Ba₃CaAs₂O (P4/mmm) / r2SCAN / calculated band gap 0.00 eV
Hf₃SnO₈ (I4̄2m) / HSE06@PBE / calculated band gap 5.43 eV
Zr₃TiO₈ (P4̄m2), under 7.5 GPa / PBEsol / calculated band gap 2.37 eV
GeTe, sheet / HSE06@PBE / calculated band gap 0.86 eV